Crystal; Space group; System; Method; Remark; Result
NH3* on PhEt-covered Ru(0001) (1.3 PhEt nm⁻²); -; 1.59 nm² cell, PhEt: ethylbenzene; optB88-vdW//rev-vdW-DF2; "the same calculation in rev-vdW-DF2 missed its lab check on clean surfaces; the clean surface's cell may differ in width"; adsorption energy difference from the bare surface (positive if weaker) 0.20 eV
amorphous 2:1:2 indium-gallium-zinc oxide; -; "Ga atom (neighbours O at 1.88, 1.88 and 1.90 Å; H at 1.57 Å; nearest metal In at 2.98 Å; 1.57 Å from the defect) at an O vacancy holding one H (charge +1; as H on metal; the missing O was bonded to 3 In and 1 Ga; nearest metals Ga at 1.8 Å, In at 2.4 Å, In at 2.5 Å, In at 2.5 Å and Ga at 3.6 Å)"; HSE06 ΔSCF on r²SCAN geometries; "not checked against measurements; a learned potential made the glass; without the cell's charged background, about 0.2 eV higher per unit of positive charge"; Ga 2p core-level binding energy shift relative to the Ga average in the defect-free film 0.32 eV
Cl-covered Si(110); -; neutral Ge atom on Si's site, 1.25 nm² cell; r²SCAN+rVV10; includes the strain of a crowded layer; "mean Ge–host bond length ⟨d⟩ at a site in the outermost atomic layer 2.37 Å; average Ge–host bond length for Ge in the second atomic layer 2.38 Å; average germanium–host bond length (germanium in the third atomic layer) 2.38 Å; mean length of the Ge atom's bonds to the host (in the fourth atomic layer) 2.39 Å; mean Ge-host bond distance (Ge in the 6th atomic layer) 2.39 Å"
freestanding GaN thin film with (110) surfaces and 12 cation layers derived from the Fm-3m rocksalt structure; -; clean slab; PBEsol on r²SCAN+rVV10 geometries; not checked against measurements; energy of the crystal that it was cut from relative to the bulk wurtzite (P63mc) phase 873.2 meV per cation
amorphous In-Zn oxide (In:Zn = 1:2); -; "Zn atom (neighbours O at 1.93, 1.97 and 1.99 Å; nearest metal Zn at 2.85 Å; 1.74 Å from the defect) with the most spin in its sphere at an O vacancy (charge +1; the missing O was bonded to 2 In and 1 Zn; nearest metals Zn at 1.7 Å, In at 2.1 Å, In at 2.1 Å, Zn at 2.9 Å and Zn at 3.2 Å)"; LAK on r²SCAN geometries; "a learned potential made the glass; this form is never the stable one in HSE06"; "s contribution to the local spin moment in the PAW sphere 0.037 electrons; p component of the local spin magnetization in the PAW sphere 0.043 electrons; d component of the site-projected spin magnetisation (PAW sphere) 0.003 electrons"
non-crystalline Si3N4 with 4.3 surface NH2 and 4.3 surface NH per square nanometer; -; reaction NH2* + Hhfac → hfac* + NH3 (Hhfac = hexafluoroacetylacetone (enol)), in-plane cell area 1.16 nm², pressure of the gas 10 Pa; transition-state theory on optB88-vdW//r²SCAN+rVV10; "r2SCAN+rVV10 missed its lab check on sticking probabilities; a lower path may exist; its edge-sharing tetrahedra may be unusually reactive; one patch of a glass that a learned potential made; the slab has a lower form"; "common logarithm of the net per-site reaction rate in s⁻¹ at 150 °C, competition from other reactions ignored -0.2; common logarithm of the net per-site reaction rate in s⁻¹ at 250 °C, competition from other reactions ignored -0.4; common logarithm of the net per-site reaction rate in s⁻¹ at 350 °C, competition from other reactions ignored -0.6; common logarithm of the net per-site reaction rate in s⁻¹ at 450 °C, competition from other reactions ignored -0.6"
amorphous HfO2 with 6.7 OH/nm²; -; "reaction [I]* + Hf(NMe2)4 → NMe2* + [I]Hf(NMe2)3 (Hf(NMe2)4 = tetrakis(dimethylamido)hafnium) at a full inhibitor layer of iodoethane (bound by EtI → C2H5* + I*; 1.7 per nm²), in-plane cell area 1.19 nm², pressure of the gas 10 Pa"; transition-state theory on HSE06-D3(BJ)//r²SCAN+rVV10; "not checked against measurements; crowded by its periodic images; from a constrained structure, not a true saddle; one patch of a glass that a learned potential made; the constraint may raise the top; with estimated vibrations"; log10[k(250 °C)/s⁻¹] for the adsorbed precursor state reacting 8.2
SnH2⁻ formation through loss of neutral NH2 in DEA to gaseous SnH2(NH2); -; -; CCSD(T)//ωB97X-D3(BJ); not checked against measurements; thermochemical onset at 0 K 0.88 eV
amorphous SiO2 with 4.1 OH per nm²; -; "C atom (in a molecule with no bond to the surface; bonded to 2 H, C and Si) of intact adsorbed Si(nPr)Cl3, coverage 0.69 per nm²"; r²SCAN ΔSCF on r²SCAN+rVV10 geometries; "not checked against measurements; one small patch, and a learned potential made the glass; the surface is metastable, as it has a lower form"; "core-level C 1s binding-energy shift (relative to C bonded to 2 H, C and Si in gaseous Si(nPr)Cl3) -0.78 eV; initial-state part of the C 1s shift (relative to C bonded to 2 H, C and Si in gaseous Si(nPr)Cl3) 0.01 eV; final-state (screening) part of the C 1s shift (relative to C bonded to 2 H, C and Si in gaseous Si(nPr)Cl3) -0.79 eV"
the aqueous cleavage of the Si-N bond of Si(NHSiH3)2F-NHSiH3 (a cluster model of silicon nitride) by HF2⁻ with NH4⁺; -; 3 further explicit waters, etchant at 1 mol/L, its parts already together, associative path; LC-ωPBE-D3(BJ)/SMD//B3LYP-D4; this method missed its lab check; "reactant-complex free energy at 25 °C, referenced to the free reactants 31.2 kJ mol⁻¹; Gibbs free energy change at 25 °C from the separated reactants to transition state 1 (Si-F bond-forming step) 52.6 kJ mol⁻¹; Gibbs free energy at 25 °C of adduct intermediate Int1 referenced to the infinitely separated reactants 23.2 kJ mol⁻¹; free energy of the second transition state (2 hydrogen transfers) with respect to the isolated reactants at 25 °C 32.1 kJ mol⁻¹; G(INT2, adduct) − G(separated reactants) at 25 °C 3.3 kJ mol⁻¹; free energy at 25 °C of the third activated complex (cleavage of the Si-N bond) with the separated reactants taken as zero 27.8 kJ mol⁻¹"
gas-phase reaction Ga(NEt2)3 + H2S → Ga(NEt2)2(SH) + HNEt2; -; -; ωB97M-V//PBE0-D3(BJ); "not checked against measurements; the reactants first form a complex; the barrier from the reactants' complex may be much higher"; "enthalpy of activation at 298 K (one step, relative to separated reactants) -4.3 kJ mol⁻¹; GTS − ΣG(separated reactants) at 298 K and 1 bar, one step 45 kJ mol⁻¹; GTS − ΣG(separated reactants) at 500 K and 1 bar, one step 80 kJ mol⁻¹; GTS − ΣG(separated reactants) at 700 K and 1 bar, one step 113 kJ mol⁻¹"
TiB2; P6/mmm; Ni replacing B, Δμi ≤ 0 and vacancy E_f ≥ 0 as the only bounds on the rich limits, no limits from other compounds; PBEsol on r²SCAN geometries; "not checked against measurements; may not be converged with the cell's size"; "heat of solution of bulk nickel at the Ti-rich limit 1.37 eV; heat of solution of bulk nickel at the B-rich limit 3.06 eV"